{"compound": "KAuI4 (001)", "space_group": "P2_1/c", "system": "6.8 Å thick film", "method": "HISS", "remark": "doubtful: it includes the strain energy of another functional's geometry", "E_surf [J m⁻²]": 0.06}
{"compound": "La2Pd5Zn2", "space_group": "P4/mmm", "method": "HSEsol", "DOS within ~0.4 eV of EF [states/eV per atom]": 0.379}
{"compound": "Ti2W2C3", "space_group": "C2/m", "system": "(001) surface, 10.3 Å film", "method": "DFT (PBEsol)", "vacuum work function [eV]": 4.16}
{"compound": "Rb2CaThSe4", "space_group": "P2/m", "system": "neutral Th vacancy (V_Th), calculated in a cell of 32 atoms", "method": "r2SCAN meta-GGA", "mean radial displacement of the defect's first coordination shell (positive outward) [Å]": 0.096, "largest displacement magnitude among host-lattice atoms [Å]": 0.214}
{"compound": "ZrTi2In5", "space_group": "I4/mmm", "system": "(100) surface, 4.3 Å film", "method": "DFT (PBEsol)", "vacuum work function [eV]": 4.05}
{"compound": "AuSnBi (110)", "space_group": "F-43m", "system": "7.2 Å thick film", "method": "vdW-DF-C09", "E_surf [J m⁻²]": 0.69}
{"compound": "Ag2Ga2S3O", "space_group": "C2", "method": "SevenNet-l3i5 (machine-learned potential)", "arithmetic mean of the Voigt and Reuss shear moduli [GPa]": 16.27, "Hill-averaged Young's modulus [GPa]": 44.63, "frequency of the highest optical mode at Γ in the computed cell [cm⁻¹]": 587.1, "mixing enthalpy with respect to I-42d AgGaS2 and I-42d AgGaO2 [meV atom⁻¹]": 31.03, "Poisson's ratio from the Hill-averaged bulk and shear moduli": 0.372, "polycrystalline longitudinal sound velocity [km/s]": 4.043}
{"compound": "Ti4NbGe3", "space_group": "I4/mcm", "system": "(101) surface, 4.5 Å film", "method": "HSE06 hybrid DFT", "remark": "doubtful: it includes the strain energy of another functional's geometry", "E_surf [J m⁻²]": 1.91}